Simulation summary

At the r2SCAN level, BAlN$_2$ (#29) ((001)-plane biaxial strain: -1.5%) shows a hole mass (harmonic mean over directions) of 0.628 m_e, an energy relative to the unstrained cell of 7.536 meV/atom and a mean in-plane stress, positive in tension of -10.15 GPa.
At the r2SCAN+D3(BJ) level, Sn$_3$S$_2$Se$_4$ (#156) shows a hole mass (harmonic mean over directions) of 0.636 m_e and an energy relative to the P-3m1 order with 33% unlike pairs of -0.272 meV/atom.
According to r2SCAN, Zn$_2$Mg$_2$S$_3$Te (#160) has a hole mass (harmonic mean over directions) of 0.430 m_e.
At the optPBE-vdW level, SnIrTiLi (#216) shows a hole mass (harmonic mean over directions) of 0.816 m_e, a shear modulus (Hill average) of 63.47 GPa, a Young's modulus (Hill average) of 165.5 GPa, an elastic constant C11 of 191.8 GPa and an elastic constant C12 of 114.6 GPa.
At the r2SCAN+D3(BJ) level, C6H4S4 (P-1) (at 1.5 GPa) shows a hole mass (harmonic mean over directions) of 1.962 m_e.
At the r2SCAN+D3(BJ) level, Ge2H6Zn (P21/c) shows a hole mass (harmonic mean over directions) of 1.092 m_e.
At the r2SCAN+D3(BJ) level, Bi$_4$CaSrO$_8$ (#8) (remark: doubtful) shows a hole mass (harmonic mean over directions) of 1.834 m_e.
At the PBEsol level, ZrBi$_2$Ag$_2$O$_4$Se$_2$ (#139) ((001)-plane biaxial strain: -1.5%) shows a hole mass (harmonic mean over directions) of 0.492 m_e, a median energy of the optical transitions of 3.883 eV, an energy relative to the unstrained cell of 6.612 meV/atom and a mean in-plane stress, positive in tension of -4.251 GPa.